According to HSE06 ΔSCF, an O atom (bonded to 3 Si at 1.79 to 1.80 Å; 4.9 Å from the defect's centre; 4.7 Å into the amorphous SiO2 from the interface) at an O vacancy (charge +2; 2.0 Å into the amorphous SiO2 from the interface) in a stack of monoclinic HfO2(001) on amorphous SiO2 (remark: atoms' shifts narrowly missed their lab check; one small model of the interface; atoms move off their sites) has a ΔEB(O 1s) relative to the same atom in the defect-free system of 3.11 eV. According to HSE06 ΔSCF, an O atom (bonded to 2 Si at 1.61 to 1.65 Å with an angle of 152°; 3.4 Å from the defect's centre; 0.4 Å into the amorphous SiO2 from the interface) at interstitial O (charge 0; 0.7 Å into the Si from the interface) in a stack of SiO2/Si(110) interface (remark: atoms' shifts narrowly missed their lab check; one small model of the interface) has a ΔEB(O 1s) referenced to the average line position inside the a-SiO2 layer without the defect of -0.92 eV. According to r2SCAN ΔSCF, an O atom (neighbours Zn at 1.96 Å (which has 4 O), Zn at 1.99 Å (4 O), Zn at 2.00 Å (4 O), In at 2.12 Å (5 O)) in non-crystalline In-Zn oxide of metal composition In:Zn = 1:5 (defect-free, quenched sample 5) (remark: not checked against measurements; a learned potential made the glass) has an O 1s core-level binding energy shift relative to the O average in the defect-free film of 0.01 eV. At the r2SCAN ΔSCF level, an O atom (neighbours Ga at 1.85 Å (which has 4 O), Zn at 1.95 Å (5 O), Zn at 2.08 Å (5 O), Zn at 2.43 Å (4 O); 2.82 Å from the defect) at an O vacancy holding two H (charge 0; as two H on metals; the missing O was bonded to 2 In, 1 Ga and 1 Zn; nearest metals In at 2.0 Å, In at 2.2 Å, Ga at 2.3 Å, Zn at 2.8 Å and Ga at 3.3 Å) in amorphous phase of In-Ga-Zn-O with 3:1:2 cation stoichiometry (remark: not checked against measurements; a learned potential made the glass; includes a lasting rearrangement of the glass) shows an O 1s core-level binding energy shift relative to the O average in the defect-free film of 0.15 eV. According to HSE06 ΔSCF on r2SCAN geometries, an O atom (neighbours Ga at 1.82 Å (which has 4 O), Ga at 1.87 Å (5 O), In at 2.19 Å (5 O); 2.65 Å from the defect) at interstitial H (charge -1; as H on metal; nearest metals In at 1.8 Å, Ga at 2.9 Å, Ga at 3.0 Å, Ga at 3.2 Å and Ga at 3.3 Å) in non-crystalline In-Ga oxide of metal composition In:Ga = 1:1 (remark: not checked against measurements; a learned potential made the glass; usually not the lowest form at this charge; without the cell's charged background, about 0.2 eV higher per unit of positive charge) has an O 1s core-level binding energy shift relative to the O average in the defect-free film of -0.64 eV. At the HSE06 ΔSCF on r2SCAN geometries level, an O atom (of a hydroxyl; neighbours Zn at 2.05 Å (which has 5 O), Zn at 2.06 Å (5 O), In at 2.21 Å (6 O); H at 0.985 Å; 0.98 Å from the defect) at interstitial H (charge -1; as a hydroxyl; nearest metals In at 2.3 Å, In at 2.5 Å, Zn at 2.5 Å, Zn at 2.6 Å and Zn at 2.7 Å) in amorphous phase of In-Ga-Zn-O with 2:1:3 cation stoichiometry (remark: a learned potential made the glass; metals trap two of the electrons, and in HSE06 such forms are almost never as stable as charge +1; without the cell's charged background, about 0.2 eV higher per unit of positive charge) shows an O 1s core-level binding energy shift relative to the O average in the defect-free film of 0.63 eV. According to PBEsol ΔSCF on r2SCAN+rVV10 geometries, an O atom (in H3OSi; bonded to H and Si, and to Hf of the surface) of the adsorbed product of the step O-SiH2(NEt2)* + H2O → O-SiH2(OH)* + HNEt2 (earlier: SiH2(NEt2)2 binds at O-H and loses NEt2 as HNEt2) on OH-terminated m-HfO2(-111) (terminal OH: 2.3 nm⁻², bridging OH: 2.3 nm⁻²) (coverage 0.76 per nm²) (remark: not checked against measurements; the product may have lower forms) has an O 1s CLS relative to O coordinated to 2 H in an isolated H2O molecule of -2.14 eV. According to HSE06 ΔSCF on r2SCAN geometries, a substitutional O impurity at the N site adjacent to a substitutional Zr impurity at the Al site in wurtzite aluminum nitride [P6_3mc] (charge -2, atom: O with 3 Al at 1.79 to 1.98 Å, 1 Zr at 2.10 Å and 1 N at 2.30 Å, part of the defect) (remark: such values missed their lab check) has an O 1s XPS chemical shift vs. O on the N site (q = +1) of -4.28 eV. According to PBEsol ΔSCF on HSE06 geometries, an O atom (bonded to 1 H at 0.96 Å, 1 Ga at 2.07 Å, 1 In at 2.21 Å and 1 Zn at 2.29 Å; bonded to the added H; 0.9 Å into the amorphous InGaZnO4 from the interface) at an O vacancy with added H (charge +3; 0.4 Å into the amorphous InGaZnO4 from the interface) in a stack of amorphous Al2O3 on amorphous InGaZnO4 (remark: atoms' shifts narrowly missed their lab check; one small model of the interface; includes a wider rearrangement of the stack; an unsure alignment; atoms move off their sites; the passivant doesn't stay bonded at the defect) has a ΔEB(O 1s) relative to the same atom in the defect-free system of 2.38 eV, an initial-state component of the O 1s CLS vs. the same atom in the defect-free cell of 1.71 eV and an O 1s ΔBE, final-state part (with defect minus without, same atom) of 0.67 eV. According to HSE06 ΔSCF, an O atom (bonded to 1 Si at 1.62 Å and 1 Hf at 1.94 Å with an angle of 178°; 2.1 Å from the defect's centre; 0.5 Å into the amorphous HfSiO4 from the interface) at an O vacancy (charge 0; 0.4 Å into the amorphous HfSiO4 from the interface) in a stack of HfSiO4 on Si(001) (remark: atoms' shifts narrowly missed their lab check; one small model of the interface) has a ΔEB(O 1s) referenced to the average line position inside the a-HfSiO4 layer without the defect of -0.65 eV. At the LAK ΔSCF on r2SCAN geometries level, an O atom (neighbours In at 2.08 Å (which has 5 O), In at 2.10 Å (4 O), In at 2.27 Å (4 O), In at 2.30 Å (5 O); 2.69 Å from the defect) at an O vacancy (charge 0; the missing O was bonded to 3 In and 1 Zn; nearest metals Zn at 1.5 Å, In at 2.1 Å, In at 2.1 Å, In at 2.6 Å and In at 3.5 Å) in amorphous phase of In-Ga-Zn-O with 2:1:1 cation stoichiometry (remark: not checked against measurements; a learned potential made the glass; it may ionize in a larger cell) shows an O 1s core-level binding energy shift relative to the O average in the defect-free film of 0.32 eV. At the r2SCAN ΔSCF level, a substitutional Mg impurity at the Hf site adjacent to a substitutional W impurity at the Hf site in ordered Hf0.5Zr0.5O2 [Pc] (polar orthorhombic phase, Hf and Zr in alternate (001) planes, charge 0, atom: O with 1 W at 1.79 Å, 1 Zr at 2.33 Å and 1 Mg at 2.44 Å, 1.8 Å from the defect) (remark: such values missed their lab check) shows a ΔEB(O 1s) relative to the same site in the perfect lattice of 0.96 eV, a ΔEB(O 1s) relative to the perfect-crystal O site average of 0.74 eV, an O 1s BE shift due to initial-state effects, relative to the same lattice site in the pristine bulk of 1.41 eV and a final-state relaxation contribution to the O 1s BE shift from the perfect-lattice value at the same site of -0.45 eV. According to r2SCAN ΔSCF on HSE06 geometries, an O atom (bonded to 1 H at 0.97 Å, 1 Si at 1.68 Å and 1 Al at 2.01 Å; bonded to the added H; 0.5 Å into the amorphous SiO2 from the interface) at an O vacancy with added 2 H (charge +4; 1.4 Å into the amorphous Al2O3 from the interface) in a stack of a-Al2O3/a-SiO2 stack (remark: atoms' shifts narrowly missed their lab check; one small model of the interface; includes a wider rearrangement of the stack; an unsure alignment; the passivant doesn't stay bonded at the defect) has a ΔEB(O 1s) relative to the same atom in the defect-free system of 3.81 eV. At the r2SCAN ΔSCF on r2SCAN+rVV10 geometries level, an O atom (in C3H8AlO2; bonded to C and Al; accepting 2 H bonds from O) of the adsorbed product of the step O-AlMe(OiPr)* + H2O → O-Al(OH)(OiPr)* + CH4 (earlier: AlMe2(OiPr) monomer binds at O-H and loses Me as CH4) on hydroxylated (0001) surface of hexagonal La2O3 with 10.0 OH groups per nm² (coverage 0.83 per nm²) (remark: its lab check passed, but had no case like this; one of several forms of this termination; the surface is metastable, as it has a lower form; the substrate's O line converged slowly; the product may have lower forms; a little less sure, as it converged slowly) shows an O 1s chemical shift referenced to the substrate's own O 1s line of 3.08 eV and a screening component of the substrate-referenced oxygen 1s binding-energy shift of 1.53 eV. At the PBEsol ΔSCF on HSE06 geometries level, an O atom (bonded to 1 Si at 1.63 Å, 1 Hf at 2.07 Å and 1 Zr at 2.29 Å; 2.3 Å from the defect's centre; 0.3 Å into the amorphous SiO2 from the SiO2/Hf0.5Zr0.5O2 interface nearest the channel's lower face) at an O vacancy (charge 0; 0.1 Å into the amorphous SiO2 from the SiO2/Hf0.5Zr0.5O2 interface nearest the channel's lower face) in a stack of Hf0.5Zr0.5O2/SiO2 bilayer on (001) silicon (remark: atoms' shifts narrowly missed their lab check; one small model of the interface) shows a ΔEB(O 1s) relative to the same atom in the defect-free system of 0.09 eV, an initial-state component of the O 1s CLS vs. the same atom in the defect-free cell of 0.19 eV and an O 1s ΔBE, final-state part (with defect minus without, same atom) of -0.10 eV. According to HSE06 ΔSCF on r2SCAN geometries, an O atom (of a hydroxyl; neighbours In at 2.16 Å (which has 6 O), In at 2.17 Å (5 O), In at 2.33 Å (5 O); H at 0.990 Å; 0.99 Å from the defect) at interstitial H (charge +1; as a hydroxyl; nearest metals In at 2.6 Å, In at 2.6 Å, In at 2.7 Å, Zn at 2.8 Å and Zn at 2.9 Å) in non-crystalline In-Zn oxide of metal composition In:Zn = 2:1 (remark: a learned potential made the glass; without the cell's charged background, about 0.2 eV higher per unit of positive charge) has an O 1s core-level binding energy shift relative to the O average in the defect-free film of 2.03 eV.